crystal	space group	case	method	volume [Å³ per atom]
Zr4N3O	#65	-	HSE06	11.9
AgLaO2	P63/mmc	-	MACE-MPA-0 (machine-learned potential)	16.5
Ta2RuAl	#71	-	PBEsol	15.7
Ga2TeS	R3m	-	PET-OMat-S (machine-learned potential)	22.9
Fr2NaAlF6	#225	-	r2SCAN	16.8
Sr5S4Te	#87	-	PBEsol	28.5
La2Mn4Al3GaC2	#107	-	MACE-MPA-0 (machine-learned potential)	15.3
BaSr2Cu3O6	#12	-	HSE06	13.9
TaNb2	#63	-	PBEsol	17.6
YZn2Si	#38	-	r²SCAN+SOC	17.9
Zr3Sc3Ru2Pd4	#139	(110) in-plane biaxial strain of +0.8%	r²SCAN+SOC	17.9
AgAlSiTe2Se2	#5	-	r2SCAN	28.1
MgCN2	#122	-	optB88-vdW	13.8
CaMgBi	#139	-	HSE06	28.3
KNaTeCl6	#149	-	r2SCAN	31.3
RhPt3	#123	-	PBEsol	14.7